DFT results

## GaAs [F-43m], Te on As's site at the As core of the 90° Shockley partial, Burgers vector 1/6⟨112⟩, line along ⟨110⟩, glide plane (111), core structure: glide set, with the double-period reconstruction, one defect per 16.0 Å of line
HSE06 on r2SCAN geometries results
remark: not checked against measurements; includes the potential of a charged line, which depends on the cell
transition level above the bulk valence band (+1/-1, at the core): 0.54 eV
transition level above the bulk valence band (-1/-2, at the core): 0.81 eV
transition level above the bulk valence band (-2/-3, at the core): 0.93 eV

## Si [Fd-3m], positive (interstitial-type) Frank partial with an Mg interstitial, Burgers vector 1/3⟨111⟩, line along ⟨110⟩, fault plane (111), core structure: 5/7 ring, with every atom fourfold, one defect per 15.4 Å of line
r2SCAN results
remark: not checked against measurements
transition level above the bulk valence band (+2/0, at the core): 0.33 eV
transition level above the bulk valence band (+2/+1, in the bulk): 0.58 eV